Simulation summary

Task: estimate the r2SCAN+rVV10 result for BaP3 [C2/m].
Answer: average volume per atom 24.6 Å3/atom

Task: estimate the DFT-r2SCAN result for Mg2Pt5Zn3 [Pmmm].
Answer: r2SCAN electron-phonon resistivity at room temperature in the lowest-resistivity direction 2.82 micro-ohm cm, resistivity anisotropy ρ_max/ρ_min (r2SCAN) 1.97, electrical resistivity due to phonon scattering at 77 K, calculated with Ziman's formula and the r2SCAN functional 0.72 micro-ohm cm, temperature coefficient of resistivity (TCR) due to electron-phonon scattering at room temperature, calculated with r2SCAN 0.352 % per K, τ_Drude (300 K, r2SCAN) 27.6 fs and plasma energy ħω_p (r2SCAN) 6.85 eV

Q: What does DFT-HSE06 give for BaPbBiTaO6 [R3]?
A: The calculated energy band gap is 3.32 eV.

Q: What does r2SCAN+rVV10 give for Na3RhSn4 [P4/mmm]?
A: The formation energy per atom is -0.20 eV atom⁻¹.

Task: estimate the r2SCAN, of the electrons alone, at long wavelengths result for BeSiF6 [R-3].
Answer: Δn 0.002 and refractive index 1.446

Q: What does PBEsol against the same mixture give for CaY5As4 [P-3m1] (compare: mixture)?
A: The formation energy with respect to competing phases (PBEsol) is 42 meV per atom.

Task: estimate the DFT-r2SCAN result for C14 VBe2 [P63/mmc].
Answer: planar-surface αs 39 %, −ε1/ε2 at 250 nm 0.29, 250 nm reflectivity 44 % and reflectance contrast between polarisations at 250 nm 6 points

Task: estimate the DFT-r2SCAN result for TlScO2 [R-3m].
Answer: average volume per atom 14.6 Å3/atom